NbVS6 [P-1] was studied in hybrid DFT (HSE06), where its calculated E_gap equals 1.19 eV.
Ba2ClP [No. 166] was studied in hybrid DFT (HSE06), where its calculated E_gap equals 1.83 eV.
GeB2O3(OH)2 [Cm] was studied in G0W0 with spin-orbit coupling, where its calculated E_gap equals 7.31 eV.
Li3ReO5 [P-1] was studied in DFT (r2SCAN), where its calculated E_gap equals 2.94 eV.
Within hybrid DFT (HSE06), H2NO3RbS [No. 8] is found to have a calculated E_gap of 6.63 eV.
Within DFT (r2SCAN), In2LiPb [No. 123] is found to have a calculated E_gap of 0.00 eV.
In experiments on Cu2PrSi2 (I4/mmm), the band gap is 0 eV (a metal, no gap). Within DFT (r2SCAN), Cu2PrSi2 [No. 139] (remark: 4f levels left out) is found to have a calculated E_gap of 0.00 eV.
BiBr2CsO [No. 123] was studied in hybrid DFT (HSE06), where its calculated E_gap equals 0.00 eV.